compound  functional  remark  transition-state C–H bond length for the bond being broken [angstrom]  imaginary frequency of the transition state (magnitude, rigid slab) [cm-1]  net QTAIM charge on the adsorbate in the transition state [e]  ZPE correction to the forward barrier [eV]
bond scission of adsorbed N(CH3)3 that gives CH3N(CH2)CH3* and H* on ruthenium (0001)  rev-vdW-DF2  -  1.51  991  -0.06  -0.16
bond scission of adsorbed HCHO that gives HCO* and H* on iridium (111)  rev-vdW-DF2  the saddle is mainly another motion than the bond's breaking  1.15  167  -0.39  -0.08
bond scission of adsorbed CHNH2 that gives CNH2* and H* on molybdenum (111)  rev-vdW-DF2  -  1.38  637  -0.97  -0.14
bond scission of adsorbed CH3N(C)CHCH(O)N(CH)CH3 that gives CH3N(C)CH(O)CHN(C)CH3* and H* on cobalt (0001)  rev-vdW-DF2  -  1.50  654  -1.51  -0.11
reaction CH3CH* → CH3C* + H* on Si-terminated ZrSi2(021) (axes c < a < b)  rev-vdW-DF2  -  1.63  1083  -1.45  -0.14
bond scission of adsorbed CH2F2 that gives CHF2* and H* on rhodium (111)  rev-vdW-DF2  -  1.42  732  -0.08  -0.16
bond scission of adsorbed C2H6 that gives C2H5* and H* on nickel (111)  rev-vdW-DF2  -  1.59  881  -0.11  -0.15
dissociation of adsorbed CH3CC into CH2CC* and H* on Si-terminated NbSi2(10-12)  rev-vdW-DF2  -  1.68  917  -2.66  -0.18